{"formula": "D022 NbAl3", "sg": "I4/mmm", "case": "In substituting for Nb, 11.1% In", "xc": "PBEsol", "density of electronic states g(E) within roughly 0.4 eV on either side of the Fermi level [states/eV per atom]": 0.276}
{"formula": "HfPtPdCu", "sg": "I-4m2", "xc": "HSE06", "remark": "doubtful: it includes the strain energy of another functional's geometry", "heat of formation [eV/atom]": -0.89}
{"formula": "orthorhombic PdAu3In(0 1 0) surface", "sg": "Cmcm", "case": "10.7 Å thick", "xc": "r2SCAN", "density of electronic states g(E) within roughly 0.2 eV on either side of the Fermi level [states/eV per atom]": 0.383}
{"formula": "orthorhombic FePtPd2Ni4", "sg": "Pmmm", "case": "neutral antisite Fe on the Ni sublattice (FeNi) (next to 4 Ni, 4 Pd and 4 Pt), simulation box of 32 atoms", "xc": "r2SCAN", "density of electronic states g(E) within roughly 0.4 eV on either side of the Fermi level [states/eV per atom]": 0.870, "spin polarisation near the Fermi level [%]": -63.00, "net μ_spin per cell [μB]": 31.51, "largest on-site spin moment [μB]": 3.300}
{"formula": "hexagonal vanadium diselenide (VSe2)", "sg": "P-6m2", "case": "isolated sheet, thickness of 4 layers", "xc": "r2SCAN+D3(BJ)", "ionization potential (IP) [eV]": 5.50}
{"formula": "beta-W-type Nb3In", "case": "Ta at the Nb position (TaNb), 1 out of 24", "xc": "PET-OMAD-S (machine-learned potential)", "energy of substitution [eV]": 0.10}
{"formula": "monoclinic HfSn3S6Se2", "sg": "C2/m", "case": "P at the S position (PS) (next to 3 Sn), 1 out of 12", "xc": "DSH", "theoretical largest gap near EF [eV]": 0.911, "theoretical HOMO-LUMO gap [eV]": 0.911, "net μ_spin per cell [μB]": 1, "largest on-site spin moment [μB]": 0.464}
{"formula": "hexagonal Ta2Ni3Zn(10-10) surface", "sg": "P63/mmc", "case": "4.2 Å thick", "xc": "HSEsol", "work function φ [eV]": 4.14}
{"formula": "Cu2TeCl6", "case": "neutral antisite Cu on the Te sublattice (CuTe) in a sheet, simulation box of 36 atoms", "xc": "GAM", "work function φ [eV]": 6.31}
{"formula": "rhombohedral Ba3W2O9", "sg": "R-3c", "case": "Se at the W position (SeW), 1 out of 4", "xc": "r2SCAN", "energy of substitution [eV]": 7.12}
{"formula": "monoclinic PdCo3SiGe3(0 1 0) surface", "sg": "Cm", "case": "5.4 Å thick", "xc": "PBEsol", "density of electronic states g(E) within roughly 0.2 eV on either side of the Fermi level [states/eV per atom]": 0.622}
{"formula": "orthorhombic TiSb2P2", "sg": "Amm2", "xc": "SevenNet-0 (machine-learned potential)", "remark": "doubtful: it relaxed to a cell whose proportions differ from the given one's by over 8%", "frequency of the highest optical mode at Γ in the computed cell [cm⁻¹]": 325.6}